| compound | symmetry | theory | ΔEf [eV per atom] |
|---|---|---|---|
| trigonal Li3LaPSb | P3m1, no. 156 | PBE | -0.93 |